Al5InAs6 (#8), (010) facet, t_film = 6.1 Å by GGA-PBEsol -> valence band maximum below the vacuum level 5.34 eV
MgCdTe2 (#156), (11-20) facet, t_film = 9.1 Å by HSE06@PBE -> valence band maximum below the vacuum level 6.06 eV
GeBi2Te4, 2D slab by GGA-PBE (remark: doubtful) -> valence band maximum below the vacuum level 4.61 eV
Janus SnSSe, 2D slab, 3 monolayers by HSE (remark: doubtful) -> valence band maximum below the vacuum level 6.87 eV
ReSSe (P-1), sheet, 2 layers by HSE06@PBE -> valence band maximum below the vacuum level 5.54 eV
Bi2SSeTe (#160), 2D slab, 3 monolayers by HSE06@PBE (remark: doubtful) -> valence band maximum below the vacuum level 5.47 eV
LiI (lithium iodide) (#186), (10-10) facet, t_film = 4.0 Å by PBE+D3(BJ) -> valence band maximum below the vacuum level 6.45 eV; vs lab value: LiI (Fm-3m): ionisation energy 7.3 eV (photoemission threshold)
rock-salt tin telluride (#225), (110) facet, t_film = 13.6 Å by HSE06@PBE -> valence band maximum below the vacuum level 4.63 eV
baddeleyite-type titanium dioxide (#14), (100) facet, t_film = 14.1 Å by HSEsol -> valence band maximum below the vacuum level 8.71 eV; vs lab value: TiO2 (anatase, I41/amd): ionisation energy 7.3 eV (valence band maximum relative to vacuum)
BaSe2 (barium diselenide) (#15), (010) facet, t_film = 9.6 Å by r²SCAN+D3(BJ) -> valence band maximum below the vacuum level 4.45 eV
gamma-triphosphorus pentanitride (#44), (100) facet, t_film = 3.9 Å by HSE -> valence band maximum below the vacuum level 5.22 eV
wurtzite tin carbide, (10-10) facet, d_slab = 15.4 Å, hydrogen termination by PBE+D3 -> valence band maximum below the vacuum level 4.44 eV